First-principles data

Formula & Symmetry & Functional & Remark & Energy of mixing ΔE$_{mix}$ (reference states: Pd$_2$GeSi and Pt$_2$GeSi, both in space group Cm) [meV/atom] \\
\hline
Ge$_4$PdPt$_7$Si$_4$ & Cm & GGA-PBEsol & doubtful: it includes the strain energy of another functional's geometry & -10.10 \\